{"formula": "BaSr2CaO4", "sg": "P4/mmm", "xc": "HSE12", "remark": "doubtful: it includes the strain energy of another functional's geometry", "energy of mixing from Sr3CaO4 and Ba3CaO4 in the Pm-3m structure [meV/atom]": 32.98}